First-principles data

Calculations on CaY2Ru(110) in P4/mmm, No. 123 (4.8 Å film) with r2SCAN+rVV10 yield a surface energy σ of 1.04 J/m2.

With r2SCAN+rVV10, we obtain for NaNiO2(010) in P2_1/c, No. 14 (7.5 Å film) (remark: doubtful: it includes the strain energy of another functional's geometry) a surface energy σ of 1.39 J/m2.

Calculations on the (010) surface of SrRh2B2 in Fddd (9.3 Å film) with r2SCAN+D3(BJ)-ATM yield a surface energy σ of 1.80 J/m2.

With r2SCAN, we obtain for La2Pd6B(0001) in P-3m1, No. 164 (10.6 Å film) a surface energy σ of 0.87 J/m2.

With optB88-vdW, we obtain for Ga5PAs2Sb2(100) in I-4m2, No. 119 (8.2 Å film) (remark: doubtful: it includes the strain energy of another functional's geometry) a surface energy σ of 0.62 J/m2.

Calculations on the (11-20) surface of CoNi in P-6m2 (4.9 Å film) with PET-OMat-S (machine-learned potential) yield a surface energy σ of 2.50 J/m2.

With r2SCAN, we obtain for the (100) surface of TiMnSb in P4/nmm (8.1 Å film) (remark: doubtful: it includes the strain energy of another functional's geometry) a surface energy σ of 1.22 J/m2.

With PBEsol, we obtain for Ba2SrZn2Ga2(11-20) in R-3m, No. 166 (4.5 Å film) a surface energy σ of 0.58 J/m2.

Calculations on TiNbNi2Zn2(10-10) in P-3m1, No. 164 (14.7 Å film) with r2SCAN yield a surface energy σ of 2.49 J/m2.

With PET-OMAD-S (machine-learned potential), we obtain for CdSiP2(110) in I-42d, No. 122 (6.0 Å film) a surface energy σ of 0.83 J/m2.

With r2SCAN, we obtain for the (110) surface of VGaO3 in Cmcm (9.0 Å film) (remark: not the ground state; doubtful: the cell's symmetry or starting geometry may have kept it from a lower structure) a surface energy σ of 1.81 J/m2.

With HSE06, we obtain for MgYPd(001) in Pnma, No. 62 (12.8 Å film) (remark: doubtful: it includes the strain energy of another functional's geometry) a surface energy σ of 1.20 J/m2.